DFT results

Pd5In (space group P-62m) was studied in MACE-MPA-0 (machine-learned potential), where its frequency of the lowest Γ-point optical mode (negative values denote imaginary frequencies) equals 74.94 cm-1.
Rb2LiBi (space group Cmcm) (+1% biaxial strain in the (001) plane) was studied in vdW-DF-C09, where its frequency of the lowest Γ-point optical mode (negative values denote imaginary frequencies) equals 41.09 cm-1.